Calculations on V$_\text{Sn}$ (q = 0) in La$_{2}$PbSnO$_{6}$ [R3, no. 146] (40-atom cell, from the pure elements) with r2SCAN meta-GGA yield a defect formation energy of 5.52 eV.
Calculations on Sn$_\text{Cu}$ (q = 0) in CuAlSnSe$_{4}$ [Imma, no. 74] (28-atom cell, from the pure elements) with DFT (PBEsol) yield a defect formation energy of 1.20 eV.
Calculations on V$_\text{Al}$ (q = 0) (next to 6 Al and 8 Ru) in Ru$_{3}$IrCu$_{2}$Al$_{6}$ [P4/mmm, no. 123] (48-atom cell, from the pure elements) with r2SCAN meta-GGA yield a defect formation energy of 4.92 eV.
With r2SCAN+rVV10, we obtain for Co$_\text{i}$ (q = 0) in HfCoNiSi$_{3}$ [R3m, no. 160] (24-atom cell, from the pure elements) a defect formation energy of -0.72 eV.